Calculated properties

gaseous SeF2 (name: selenium difluoride) was studied in CCSD(T)//ωB97X-D3(BJ), where its adiabatic electron affinity equals 2.03 eV. Within B2GP-PLYP-D3(BJ)//ωB97X-D3(BJ), gaseous SO2H2 (name: dihydridodioxosulfur) (remark: the ion is at best metastable; a dipole-bound anion wouldn't show in this basis) is found to have an adiabatic electron affinity of -0.15 eV. Within r²SCAN-D4//ωB97X-D3(BJ), gaseous Mo(tBu)Cl5 (name: (tert-butyl)pentachloromolybdenum) (remark: not checked against measurements; lacks the spin-orbit correction; the neutral has a lower form) is found to have an adiabatic electron affinity (the anion is rearranged) of 3.41 eV. Within ωB97M-V//ωB97X-D3(BJ), gaseous Ru(EtCp)Me (name: (ethylcyclopentadienyl)(methyl)ruthenium) (remark: not checked against measurements; a ground state's spin is unsure) is found to have an adiabatic electron affinity of 0.38 eV and an anion vertical detachment energy of 0.63 eV. gaseous SiF2(dmae) (name: (2-dimethylaminoethoxo)difluorosilicon) was studied in ωB97M-V//ωB97X-D3(BJ) (remark: not checked against measurements), where its adiabatic electron affinity (the anion is rearranged) equals 1.81 eV. gaseous Ir(OMe) (name: methoxoiridium) was studied in B2GP-PLYP-D3(BJ)//ωB97X-D3(BJ) (remark: not checked against measurements; a ground state's spin is unsure; spin-contaminated), where its adiabatic electron affinity equals 1.26 eV. gaseous CN (name: cyano radical) was studied in ωB97M-V//ωB97X-D3(BJ) (remark: may be wrong, to judge by measurements), where its adiabatic electron affinity equals 4.18 eV. Within PBE0-D3(BJ)//ωB97X-D3(BJ), gaseous SiF2I2 (name: difluorodiiodosilane) (remark: not checked against measurements) is found to have an adiabatic electron affinity of 1.45 eV and an anion vertical detachment energy of 2.79 eV.